dissociative ionization of gas-phase SbCl2Br by electron impact to give SbCl2⁺ + Br + 2e⁻
functional: B2GP-PLYP-D3(BJ)//ωB97X-D3(BJ)
remark: not checked against measurements
thermodynamic threshold energy at 0 K: 11.07 eV

homogeneous gas-phase silylation step WCl5 + SiH2Cl2 → W(SiHCl2)Cl4 + HCl
functional: ωB97X-D3(BJ)
entropy of activation at 298 K and 1 bar (doublet pathway, from separated reactants): -164.5 J/(mol K)
ΔE_ZPE (doublet TS minus separated reactants): -4.8 kJ mol⁻¹

formation of the N2H⁺/H⁻ ion pair in electron collisions with free N2H2 molecules, parent molecule: diazene
functional: PBE0-D3(BJ)//ωB97X-D3(BJ)
remark: not checked against measurements
thermodynamic threshold energy at 0 K: 10.40 eV

3C-SiC in F-43m, potassium replacing carbon (K(C)), charge state +3, free-carrier scattering neglected, defect concentration 1 × 10²⁰ cm⁻³
functional: HSE06 (partly with r²SCAN force constants) + T-matrix and Boltzmann transport
remark: the same calculation in r2SCAN missed its lab check on dopants that give free carriers; the defect's scattering is probably a little low; may not be converged in the phonon mesh; from a small supercell, whose images affect the defect strongly
phononic thermal conductivity k_ph at 200 K: 274 W/(m·K)
phononic thermal conductivity k_ph at 400 K: 170 W/(m·K)
phononic thermal conductivity k_ph at 600 K: 126 W/(m·K)

Al in place of one Si atom 5.0 Å below the Ni/Si-terminated NiSi(010) surface, axes b < a < c
functional: RPBE on rescaled rev-vdW-DF2 geometries
remark: the same calculation in rev-vdW-DF2 missed its lab check on pure metals
energy to replace one silicon atom with aluminum using the elemental solids as reservoirs: -0.04 eV

gas-phase ion-pair formation e⁻ + EtC≡CEt → CH3CH2CC⁻ + C2H5⁺ + e⁻, parent molecule: 3-hexyne
functional: B2GP-PLYP-D3(BJ)//ωB97X-D3(BJ)
remark: not checked against measurements
thermodynamic threshold energy at 0 K: 10.60 eV

β-Si3N4(0001) with 6.0 NH2 and 6.0 NH per nm², N atom (in F4H3MoN2; bonded to 2 H and N; donating an H bond to F) of the adsorbed product of the step N-MoF5* + N2H4 → N-MoF4(NHNH2)* + HF (earlier: MoF6 binds at N-H and loses F as HF), coverage 0.67 per nm²
functional: r²SCAN ΔSCF on r²SCAN+rVV10 geometries
remark: not checked against measurements; the product may have lower forms
chemical shift ΔE_b of the nitrogen 1s binding energy relative to nitrogen bonded to 2 hydrogen atoms and to nitrogen in N2H4 vapour: -2.34 eV
initial-state N 1s binding energy shift with respect to N bound to 2 H and another N in gaseous N2H4: -0.20 eV
N 1s BE shift due to final-state effects (ref. N bound to 2 H and N in N2H4 vapour): -2.14 eV

freestanding Hf0.5Zr0.5O2 membrane with (001) faces and 6 cation layers, derived from the polar oIII polymorph (Pca2_1), slab with 2 O replaced per side in a 26 Å² cell (2 F per replaced atom), c as the polar axis, Hf planes alternating with Zr planes, positive/negative faces defined as cut
functional: r²SCAN+rVV10
remark: not checked against measurements; the film left that phase as it relaxed, and what it became depends on the search
excess normal force per unit width per face along the 5.04 Å cell edge (positive in tension): -5.81 N/m
excess stress per surface transverse to the 5.04 Å cell edge (positive values tensile): -6.01 N/m
magnitude of the excess stress σ_xy per face (x along the 5.04 Å cell edge): 0.01 N/m